Computed values

formula; symmetry; system; functional; G0W0 quasiparticle band gap including spin-orbit coupling (r2SCAN starting point) [eV]; conduction band edge spin splitting (r2SCAN+G0W0 with SOC) [eV]; spin-orbit-corrected offset of the lowest empty d level above EC in single-shot GW starting from r2SCAN [eV]
gamma-MnO2; C2/m; start: r²SCAN; spin-polarised G0W0@r2SCAN (with PBE+U's spin-orbit coupling added); 1.53; 0.21; 0.00